{"formula": "N2H4 adsorbed on Mo(321) in the presence of 1.2 preadsorbed ethylbenzene molecules per nm²", "case": "1.67 nm² cell, PhEt: ethylbenzene", "xc": "RPBE//rev-vdW-DF2", "remark": "the same calculation in rev-vdW-DF2 missed its lab check on clean surfaces; the clean surface's cell may differ in width", "change in adsorption energy from the clean surface (positive if weaker) [eV]": 0.33}